Computed values

C(110) (Fd-3m) (8.8 Å film, hydrogen-capped) was studied in PBEsol, where its ionization potential equals 3.14 eV.
Within PBE+D3(BJ), a freestanding sheet of ordered W0.5Mo0.5Se2 (Pmmn) (2 layers) is found to have an ionization potential of 4.99 eV.
The (11-20) surface of InGa2Al2As5 (R3m) (8.1 Å film) was studied in PBE, where its ionization potential equals 5.07 eV.
The (11-20) surface of TiAlO3 (R-3) (9.9 Å film) was studied in PBE, where its ionization potential equals 3.67 eV.
ordered Cd0.5Mg0.5Te(11-20) (P3m1) (7.0 Å film) was studied in HSE06@PBE, where its ionization potential equals 6.09 eV.
In3AsSb2(11-20) (P3m1) (6.8 Å film) was studied in LDA, where its ionization potential equals 4.83 eV.
Within PBEsol, ordered In0.4Ga0.6As(100) (I-4m2) (8.2 Å film) is found to have an ionization potential of 4.86 eV.
ordered Ge0.5Si0.5O2(001) (P2/c) (9.3 Å film) was studied in r2SCAN, where its ionization potential equals 7.88 eV.
A sheet of Sn2SbS2I3 (Cmc21) (1 layer) was studied in rev-vdW-DF2, where its ionization potential equals 5.65 eV.
Within PBE+D3(BJ), MgGeAs2(010) (Pna2_1) (12.6 Å film) is found to have an ionization potential of 5.16 eV.
The (11-20) surface of Na3Li3Sb2 (P3m1) (7.6 Å film) was studied in PBE+D3, where its ionization potential equals 3.35 eV.
Within PBEsol, AlB2N3(100) (I-4m2) (6.8 Å film) is found to have an ionization potential of 5.39 eV.
Within PBEsol, InGaAlP3(110) (C222_1) (5.3 Å film) is found to have an ionization potential of 4.55 eV.
ordered Ga0.5Al0.5As(100) (Pmn2_1) (6.1 Å film) was studied in HSE06@PBE, where its ionization potential equals 5.61 eV.
The (001) surface of LiAlO2 (P41212) (7.8 Å film) was studied in revTPSS, where its ionization potential equals 6.30 eV.
A freestanding sheet of LiAuI4 (P2_1/c) (2 layers) was studied in PBEsol+D3, where its ionization potential equals 5.95 eV.